DFT results

Task: estimate the DFT (r2SCAN) result for K3Ta3O12B2 (P-62m, #189).
Answer: max. k_t² 0.2 %, highest longitudinal piezoelectric charge constant 1.7 pC/N, e33,max 0.36 C/m², maximum effective transverse piezoelectric coefficient e31,f 0.49 C/m², g33,max 9.6 mV m/N and (e31,f²/ε)_max 1.3 GPa

Q: What does DFT (r2SCAN) give for Sr7H12Br2 (P-6, #174)?
A: The max. k_t² is 0.2 %, the highest longitudinal piezoelectric charge constant is 2.3 pC/N, the e33,max is 0.12 C/m², the maximum effective transverse piezoelectric coefficient e31,f is 0.15 C/m², the g33,max is 27.2 mV m/N and the (e31,f²/ε)_max is 0.3 GPa.

Q: What does DFT (r2SCAN) give for wurtzite MgSe (P63mc)?
A: The max. k_t² is 4.0 %, the highest longitudinal piezoelectric charge constant is 10.1 pC/N, the e33,max is 0.45 C/m², the maximum effective transverse piezoelectric coefficient e31,f is 0.39 C/m², the g33,max is 146.0 mV m/N and the (e31,f²/ε)_max is 2.4 GPa.